orthorhombic In<sub>5</sub>Sc<sub>3</sub> [Cmmm] by PET-OMATPES, in a cluster expansion on structures that the potential relaxed and DFT didn't -> E<sub>ord</sub> (MLIP-CE) 169 meV/atom
orthorhombic Al<sub>2</sub>Ag<sub>10</sub>Sr [Fmmm], pair: Ag Al by PET-MAD, in a cluster expansion on structures that the potential relaxed and DFT didn't -> E<sub>ord</sub> (MLIP-CE) 24 meV/atom